α-Al2O3, K substitutional on Al by HSE06 (remark: this charge state isn't settled) -> nearest-neighbour K–O distance, charge state +2 2.19 angstrom, potassium displacement from the lattice site in the +2 charge state 0.56 angstrom, nearest-neighbour K–O distance, charge state +1 2.19 angstrom, potassium displacement from the lattice site in the +1 charge state 0.53 angstrom, nearest-neighbour K–O distance, charge state -1 2.13 angstrom, potassium displacement from the lattice site in the -1 charge state 0.54 angstrom